crystal	space group	case	method	remark	result
Zr$_6$GaTe$_2$	P$\bar{6}$2m	-	PBE	doubtful	DOS near E$_F$ (about ±0.4 eV) 0.708 states/eV per atom
ScIn2Al3Mg3O12	Cm	-	r2SCAN	-	CBM effective mass 0.38 m0
(001)-oriented Ti$_2$CrN$_3$ surface	Immm	8.8 Å thick film	PET-OMat-S (machine-learned potential)	-	surface energy γ 2.36 J/m²
(10$\bar{1}$0)-oriented SrCaMg$_4$ surface	P6$_3$mc	5.5 Å thick film	PBEsol	-	surface energy γ 0.63 J/m²
NiAgCu$_4$	Cm	-	EAM (force field)	doubtful: it relaxed to a cell whose proportions differ from the given one's by over 8%; without LO-TO splitting	highest Γ-point phonon frequency 244 cm-1
Ga2In3As5	R3m	-	HSE06+D4	-	theoretical direct band gap 0.398 eV
In$_6$Te$_3$Se$_2$S	P3m1	cadmium atom occupying an indium lattice site (Cd$_{\mathrm{In}}$) (site 5 of 6), 5.56% Cd-doped	PBEsol+D3(BJ)	-	theoretical E$_{gap}$ (HOMO-LUMO) 0.000 eV
KCl	-	(110) film, about 9 Å thick, with Na for the outermost K	HSE06@PBE	-	theoretical energy gap 5.44 eV
(100)-oriented Al$_3$PAs$_2$ surface	I$\bar{4}$m2	9.9 Å thick film	PBEsol	-	ionization potential 5.43 eV
(001)-oriented bcc indium surface	-	7.4 Å thick film	PBEsol	-	average distance from each atom to its closest neighbor 3.190 Å; separation of the film's two opposite outermost atomic planes 5.409 Å; minimum interatomic distance 3.187 Å
mitrofanovite Pt$_3$Te$_4$	R$\bar{3}$m	neutral platinum vacancy (V$_{\mathrm{Pt}}$) (next to 3 Pt and 3 Te), simulation box of 28 atoms	PBEsol	-	DOS near E$_F$ (about ±0.4 eV) 0.413 states/eV per atom
HfSnS$_4$	P3m1	neutral sulfur vacancy (V$_{\mathrm{S}}$) (site 1 of 4), 24-atom supercell, referenced to the pure elements	MACE-MPA-0+D3(BJ) (machine-learned potential)	-	ΔE$_f$ 1.93 eV
(0001)-oriented WPb$_2$ surface	P6$_2$22	5.1 Å thick film	optB86b-vdW	doubtful: it includes the strain energy of another functional's geometry	surface energy γ 0.66 J/m²
Li2AgCl3	Immm	(010) surface, 13.1 Å film	HSE06	-	electron affinity χ 2.20 eV
Rh2SbSe8	P-1	-	PBEsol	-	average distance between Sb and its 6 nearest neighbours 2.857 Å
Si2CGe	P3m1	(11-20) surface, 7.0 Å film	PBEsol	-	DOS near E$_F$ (about ±0.2 eV) 0.259 states/eV per atom
AlGaF$_6$	P4/mmm	neutral native aluminum interstitial (Al$_{\mathrm{i}}$), simulation box of 32 atoms	PBEsol	-	theoretical max. energy gap near E$_F$ 3.483 eV; theoretical E$_{gap}$ (HOMO-LUMO) 0.000 eV
BaSrBi	Imm2	(010) surface, 10.4 Å film	r2SCAN	doubtful: it includes the strain energy of another functional's geometry	surface energy γ 0.43 J/m²
BiSbS$_3$	P2$_1$/m	two-dimensional structure, 3L	r2SCAN+D3(BJ)-ATM	-	ionization potential 5.98 eV
(010)-oriented beta-bismuth trifluoride surface	-	7.2 Å thick film	PBE+D3	-	electron affinity χ 4.12 eV
(110)-oriented B2 cesium chloride surface	-	8.6 Å thick film	TPSS	-	electron affinity χ 0.83 eV
(110)-oriented germanium dioxide surface	C222$_1$	4.4 Å thick film	HSE06@PBE	-	ionization potential 9.66 eV
Hf$_2$SeS$_3$	-	two-dimensional structure	HSE06	-	ionization potential 6.69 eV
(110)-oriented HfPd$_2$ surface	I4/mmm	12.1 Å thick film	PBE	-	surface energy γ 1.45 J/m²